{"formula": "a-InGaZnO4 at a low density of 5.53 g/cm³", "case": "In atom (neighbours O at 2.09, 2.16, 2.16, 2.18, 2.18 and 2.52 Å; nearest metal Ga at 3.06 Å), non-defective cell, melt-quench realization 6", "xc": "r²SCAN ΔSCF", "remark": "not checked against measurements; a learned potential made the glass", "E_B(In 3d) − ⟨E_B(In 3d, defect-free film)⟩ [eV]": -0.03}